{"compound": "interface between Cd₃Ir and amorphous Al₂O₃", "method": "r2SCAN", "remark": "a learned potential made the glass", "work function of the separated electrode [eV]": 3.838, "work of separation with slabs frozen at the interface geometry [J/m²]": 0.678}
{"compound": "GaN–amorphous Ta₀.₈Al₀.₂O₂.₃ interface", "method": "dielectric-dependent PBE0", "remark": "a learned potential made the glass", "theoretical gate dielectric bandgap [eV]": 5.668}
{"compound": "MoTe₂/SnSe bilayer", "method": "HSE06 with r²SCAN's spin-orbit shift", "theoretical band gap Eg of the bottom layer [eV]": 1.510, "theoretical band gap Eg of the top layer [eV]": 1.367}
{"compound": "tetragonal Ba₂OTe (001)/tetragonal Cu₂ZnGeS₄ (001) interface", "method": "r²SCAN+rVV10", "work of separation [J/m²]": 0.90, "shortest nearest-neighbour distance across the interface [Å]": 2.49, "interface dipole potential [eV]": -1.27}
{"compound": "AuCu–InGaP₂ (001) interface", "method": "r²SCAN with HSE06 band edges", "remark": "this method failed its lab check", "electron barrier height [eV]": 0.95, "hole barrier height [eV]": 0.79}
{"compound": "hexagonal WSe₂ (0001)/tetragonal FeGa₃ (111) interface", "method": "r²SCAN+rVV10", "work of separation [J/m²]": 0.57, "shortest nearest-neighbour distance across the interface [Å]": 2.55, "interface dipole potential [eV]": -0.01}
{"compound": "Tl on InAs(001)", "method": "r2SCAN", "γ_int [J/m²]": 0.56}
{"compound": "In₀.₁₂₅Al₀.₄₃₇₅Ga₀.₄₃₇₅P/GaAsP (75% P) heterostructure, coherently strained to (110)-oriented GaP", "method": "HSE06 + spin-orbit coupling", "conduction band discontinuity ΔEc (positive if higher in the second layer) [eV]": 0.325, "valence band discontinuity ΔEv (positive if higher in the first layer) [eV]": -0.375, "theoretical band gap Eg of the first layer [eV]": 2.004, "theoretical band gap Eg of the second layer [eV]": 1.953}
{"compound": "F-43m CdS(110) on Fm-3m SnF3(100)", "method": "r²SCAN+rVV10", "work of separation [J/m²]": 0.49, "shortest nearest-neighbour distance across the interface [Å]": 2.48, "interface dipole potential [eV]": -0.29}
{"compound": "Im-3m Mo(110) on P-31m SrSb2O6(10-11)", "method": "r²SCAN+rVV10 with HSE06 band edges", "remark": "this method failed a lab check: a barrier's change between two metals on one substrate", "electron barrier height [eV]": 0.48, "hole barrier height [eV]": 4.37}
{"compound": "interface between crystalline MoC and amorphous ZrO₂, with 2 interfacial O atoms per nm²", "method": "r2SCAN", "remark": "a learned potential made the glass", "work function of the separated electrode [eV]": 5.111, "work of separation with slabs frozen at the interface geometry [J/m²]": 2.878}
{"compound": "interface between Al₃La and amorphous HfO₂", "method": "r²SCAN with HSE06 band edges", "remark": "a learned potential made the glass; doubtful", "hole barrier height [eV]": 4.508}